DFT results

hybrid DFT (HSE06) gives Mg2Bi in I4/mmm a computed energy gap of 0.00 eV. r2SCAN+rVV10 gives Tl2YBiSe4 in P2/m an energy above the convex hull of 3 meV per atom, a cohesive energy of the solid of 3.85 eV atom⁻¹, a density of 7.30 g/cm3 and a formation energy per atom including spin-orbit coupling of -0.980 eV atom⁻¹. DFT (r2SCAN) gives SrPt2Zn in R-3m a N_4d(E_F) of Sr in states/(eV·Sr atom) of 0.33, a N_5d(E_F) of Pt in states/(eV·Pt atom) of 0.22 and a N_3d(E_F) of Zn in states/(eV·Zn atom) of 0.010. GW (G₀W₀@r2SCAN) predicts that ordered Cd0.5Zn0.5Te in Cm has a computed smallest valence-to-conduction band separation at the same k-point of 2.09 eV, a quasi-particle pole strength at the valence band top of 0.78, a quasiparticle weight at the conduction band minimum of 0.80, a computed SOC-corrected band gap of 1.85 eV and a computed smallest same-k valence-to-conduction gap with SOC of 1.85 eV. r2SCAN shifted to the HSE06 gap predicts that BaCu4Te3 in Cmcm has a n(0) of 3.27, a high-frequency dielectric constant of 10.7, a RI at 589 nm of 3.73, a static electronic birefringence of 0.251, a Δn at 589 nm of 0.440 and an optical absorption edge at 1 μm⁻¹ (direct transitions only) of 0.87 eV. hybrid DFT (HSE06) predicts that SrFe2O4 in P2_1/m has a maximum absolute site-projected moment within Fe spheres of 4.00 μB and a maximum absolute site-projected moment within O spheres of 0.25 μB. DFT (r2SCAN) predicts that Ni3Ge2 in R-3m has a stiffness coefficient c11 of 284 GPa, a stiffness coefficient c12 of 134 GPa, a stiffness coefficient c13 of 94.3 GPa, a stiffness coefficient c33 of 259 GPa, a stiffness coefficient c44 of 66.0 GPa and a stiffness coefficient c14 of -4.0 GPa. r2SCAN+rVV10 gives Sb2O3 in C2/m an effective mass of electrons of 0.89 m₀. DFT (r2SCAN) predicts that HoMn6Sn6 in P6/mmm has a largest local spin moment inside an atomic sphere, neglecting 4f moments of 3.64 μB and an energy of the lowest competing magnetic order relative to the lowest altermagnetic order of -82 meV per magnetic atom. DFT (r2SCAN) gives La2CrTaN5 in P2_1 a m_h* (6° from a) of 2.5 m₀, a hole effective mass at 6° from the normal to the ab plane of 5.5 m₀ and a hole effective mass along the b axis of 11 m₀. DFT (r2SCAN) predicts that Th(CO3)2 in C2/c has an effective mass of electrons of 7.80 m₀. DFT (r2SCAN) predicts that Y2Ni2Cu in Immm has a ratio of absorption cross-section to particle volume for a small sphere suspended in water at wavelengths of 400 to 700 nm of 15 μm²/μm³ and a ratio of absorption cross-section to particle volume for a small sphere suspended in water at wavelengths of 700 to 1350 nm of 5.8 μm²/μm³. r2SCAN+rVV10 gives CuPt-ordered In0.5Ga0.5As in R3m an average Bader volume per In atom of 22.4 Å^3, an average Bader volume per Ga atom of 17.6 Å^3 and an average Bader volume per As atom of 30.6 Å^3. DFT (r2SCAN) gives Y8Ge3Se4S in R-3m an E_form of -1.79 eV atom⁻¹. DFT (r2SCAN) gives Mo2Ru6B in Fm-3m a density of states at the Fermi level of 0.50 per eV per atom. DFT (r2SCAN) predicts that Ga2S3 in Imm2 has an electron m* (∥ a) of 0.21 m₀, an electron effective mass along the c axis of 0.29 m₀ and an electron effective mass along b of 0.39 m₀.